Calculated properties

formula & case & functional & remark & result \\
\hline
W(110)/amorphous HfO2/W(110) stack & model's only Hf atom bonded to four O and two W in the amorphous HfO2 in a stack & PBEsol on r2SCAN geometries & atoms' shifts narrowly missed their lab check; one small model of the interface; the stack has a lower, rebuilt form; the shift's zero is unsure by a few tenths of an eV; the frozen core made Hf's shifts 21% too large in test molecules & initial-state Hf 4f binding-energy shift (relative to the mean line 3 to 5.5 Å from the metal in the amorphous HfO2) -0.65 eV \\
otherwise adsorbate-free Si(001)-(2×1) & reaction H* + H* → H2(g) (recombinative desorption) at the two atoms of one dimer (Si-H and Ge-H), 2.36 nm² slab cell & HSE06-D3(BJ)//r2SCAN+rVV10 & r2SCAN+rVV10 missed its lab check on barriers; a higher saddle may lie on the way; other bonds change too; the surface rearranged as it relaxed & activation barrier 2.03 eV; reverse barrier (from the adsorbed products) 0.52 eV \\
reaction MoO2(acac)2(g) + 4/3 O3(g) → Mo(s) + 10 CO(g) + 7 H2(g) & acac: acetylacetonate & CCSD(T) with measured sublimation enthalpies & - & reaction enthalpy at 298 K -1.18 eV \\
low-density a-InGaZnO4 (ρ = 5.53 g/cm³) & O atom (bonded to 1 In, 1 Ga and 2 Zn; 2.69 Å from the defect) at an O vacancy (charge +2; the missing O was bonded to 1 In, 1 Ga and 1 Zn; nearest metals Ga at 1.8 Å, Zn at 1.8 Å, In at 2.2 Å, Zn at 2.8 Å and Zn at 3.3 Å) & HSE06 on r2SCAN geometries & such values missed their lab check; a learned potential made the glass & quadrupole coupling C_Q of ¹⁷O -3.23 MHz \\
the reaction TiHF* → TiH* + F* on N/Ti-terminated TiN(100) & - & harmonic transition-state theory on RPBE//rev-vdW-DF2 & - & log10 of the forward rate constant in s⁻¹ (200 °C) -4.0; log10 of the forward rate constant in s⁻¹ (300 °C) -1.1; log10 of the forward rate constant in s⁻¹ (400 °C) 0.9; log10 of the backward rate constant in s⁻¹ (300 °C, per site at unit coverages) 10.3 \\
CHCHCHCHC(ads) → CHCHCHC(ads) + CH(ads) on Ir(111) & - & rev-vdW-DF2 & this method missed its lab check & activation barrier from the adsorbed reactant 1.13 eV \\
binding of the C2H4NO2⁻ anion to [Cu(H2O)6]²⁺ yielding [Cu(C2H4NO2)(H2O)3]⁺ + 3 H2O in water & ligand, in any protonation state: acetohydroxamate & PBE0-D3(BJ)/SMD//B3LYP-D4 with 12 explicit outer waters & the same calculation in ωB97M-V/SMD missed its lab check; the method's mean absolute error on like measurements is 2.2 log units & log10 of the binding constant at 25 °C 11.9 \\
clean (111) surface of copper & O atom (in CH3O; bonded to C, and to 3 Cu of the surface) of reacted Ge(OMe)4 (split into C3H9GeO3 (on Cu) and CH3O (on Cu)), adsorbate coverage of 1.14 per nm² & r2SCAN+rVV10 & other products may be lower & bond length O-C 1.42 Å; shortest bond length O-Cu (to the surface) 2.00 Å; longest bond length O-Cu (to the surface) 2.03 Å; height above the adsorbate-free surface's top heavy atom 1.3 Å \\